1. bare θ-TaN(0001), ending in Ta, surface Ta atom (bonded to H and 3 N, and to Si of the adsorbate; level with the adsorbate-free surface's top heavy atom) beside reacted SiMe3(NMe2) (split into C4H12NSi (on Ta), CH2 (on Ta) and H (on Ta)), surface concentration Γ = 1.12 nm⁻²: PBEsol ΔSCF on r²SCAN+rVV10 geometries (remark: its lab check passed, but had no case like this; the surface is metastable, as it has a lower form; its calibration, in a metal, may not carry over; other products may be lower) core-level Ta 4f7/2 binding energy (from the Fermi level, calibrated to one measured line) 22.54 eV
2. pristine Ta(110), surface Ta atom (bonded to 10 Ta, and to O of the adsorbate; level with the adsorbate-free surface's top heavy atom; one of 5 alike) beside reacted O3 (split into 3 × O (on Ta)), surface concentration Γ = 0.81 nm⁻²: RPBE ΔSCF on r²SCAN+rVV10 geometries (remark: other products may be lower) core-level Ta 4f7/2 binding energy (from the Fermi level, calibrated to one measured line) 22.28 eV, core-level Ta 4f7/2 binding-energy shift (relative to the substrate's own line) 0.71 eV